Compound & System & Functional & Remark & Transition-state energy relative to the separated reactants [eV] & Activation barrier relative to the adsorbed state [eV] & Energy of the adsorbed products relative to the separated reactants [eV] \\
\hline
amorphous SiO$_{2}$ with 4.1×10¹⁴ OH/cm² & reaction [C5H8N2]H* + RuO4 → [C5H8N2]ORuO2(OH)* at a full inhibitor layer of 1,3-dimethylimidazol-2-ylidene (bound by IMe + H* → C5H9N2*; 0.7 per nm²), 1.45 nm² cell & rev-vdW-DF2//r2SCAN+rVV10 & not checked against measurements; one patch of a glass that a learned potential made; the slab has a lower form & 0.56 & 1.08 & -1.45 \\